BaZr(AsO4)2(201) (C2/m, no. 12); r2SCAN; surface energy 0.61 J/m²